Calculated properties

compound; symmetry; functional; remark; energy of mixing from Cd2Hg3S2Te3 and Zn2Hg3S2Te3 in the R3m structure [meV/atom]
Hg3CdZnS2Te3; Pm; PBE0-1/3; doubtful: it includes the strain energy of another functional's geometry; 1.150